Calculations on C_O in orthorhombic hafnium(IV) oxide in Pca21 (charge -1, spin 1/2, on the O site with 4 Hf at a mean 2.18 Å, about C1 symmetry, nucleus: O with 3 Hf at 2.02 to 2.16 Å, 2.84 Å from the atom with the most spin) with HSE06 (remark: the electron may be partly the host's own) yield a net p spin on the atom (in its PAW sphere) of 0.011 electrons. Calculations on the (As_Si + O_i) complex in quartz (silicon(IV) oxide) in P3221 (charge 0, spin 1/2, about C1 symmetry, nucleus: O with 1 Si at 1.62 Å and 1 As at 1.78 Å, 2.2 Å from the atom with the most spin) with HSE06 yield a net p spin on the atom (in its PAW sphere) of 0.145 electrons. With HSE06, we obtain for As on Si's site in beta-Si3N4 in P63/m (charge 0, spin 1/2, about Cs symmetry, nucleus: N with 2 Si at 1.68 to 1.71 Å and 1 As at 1.93 Å, 1.93 Å from the atom with the most spin, mean of 2 alike) (remark: this charge is never the stable one) a net p spin on the atom (in its PAW sphere) of 0.141 electrons. Calculations on interstitial O in alpha-Al2O3 in R-3c (charge +1, spin 1/2, about C1 symmetry, nucleus: O with 4 Al at 1.87 to 2.03 Å, 3.47 Å from the atom with the most spin) with HSE06 yield a net p spin on the atom (in its PAW sphere) of 0.017 electrons.